With DFT-r2SCAN, we obtain for V_O defect in the interface region of a-Al2O3 on a-SiO2 (distance to interface 2 = 4.1 Å, in a-Al2O3, Al coordination number 3) (remark: one site in one model; a metastable level in HSE06; includes a wider rearrangement of the stack; the carrier is trapped on other atoms nearby; the same calculation in HSE06 missed its lab check) a +1/0 trap level above the valence band edge of amorphous Al2O3 of 3.41 eV.